Computed values

When Sc2Ir5AlB2 (P4/mbm) (compare: mixture) is calculated with PBEsol against the same mixture relaxed again, the PBEsol decomposition energy ΔE_decomp (compound minus competing-phase mixture) is -83 meV per atom.
We ran PBEsol against the same mixture relaxed again on monoclinic Ba2CaRuSb3 (P21/m) (compare: mixture) and found that its PBEsol decomposition energy ΔE_decomp (compound minus competing-phase mixture) is 95 meV per atom.
We ran PBEsol against the same mixture on orthorhombic YFe10Ge2 (Immm) (compare: mixture) and found that its PBEsol decomposition energy ΔE_decomp (compound minus competing-phase mixture) is 20 meV per atom.
When tetragonal Ti2B (I4/mcm) (compare: mixture) is calculated with PBEsol against the same mixture relaxed again, the PBEsol decomposition energy ΔE_decomp (compound minus competing-phase mixture) is 157 meV per atom.
We ran PBEsol against the same mixture relaxed again on rhombohedral Fe2Be17 (R-3m) (compare: mixture) and found that its PBEsol decomposition energy ΔE_decomp (compound minus competing-phase mixture) is -23 meV per atom.
When orthorhombic MnCu2 (Pbcm) (compare: mixture) is calculated with PBEsol against the same mixture relaxed again, the PBEsol decomposition energy ΔE_decomp (compound minus competing-phase mixture) is 0.0 meV per atom.
When orthorhombic HfMnB4 (Pbam) (compare: mixture) is calculated with PBEsol against the same mixture relaxed again, the PBEsol decomposition energy ΔE_decomp (compound minus competing-phase mixture) is 12 meV per atom.
When TiCo3 (I4/mmm) (compare: mixture) is calculated with PBEsol against the same mixture relaxed again, the PBEsol decomposition energy ΔE_decomp (compound minus competing-phase mixture) is -10 meV per atom.
When orthorhombic Cs2KLi2I5 (Pnma) (compare: mixture) is calculated with PBEsol against the same mixture relaxed again, the PBEsol decomposition energy ΔE_decomp (compound minus competing-phase mixture) is 25 meV per atom.
We ran PBEsol against the same mixture relaxed again on Sr3NiPt5 (P-3m1) (compare: mixture) and found that its PBEsol decomposition energy ΔE_decomp (compound minus competing-phase mixture) is -3 meV per atom.
We ran PBEsol against the same mixture relaxed again on cubic Cu8Si (Fm-3m) (compare: mixture) and found that its PBEsol decomposition energy ΔE_decomp (compound minus competing-phase mixture) is 25 meV per atom.
When orthorhombic sodium beryllate (Ibam) (compare: mixture) is calculated with PBEsol against the same mixture relaxed again, the PBEsol decomposition energy ΔE_decomp (compound minus competing-phase mixture) is -14 meV per atom.
We ran PBEsol against the same mixture relaxed again on tetragonal Sr2ScO3Cl (P4/nmm) (compare: mixture) and found that its PBEsol decomposition energy ΔE_decomp (compound minus competing-phase mixture) is -25 meV per atom.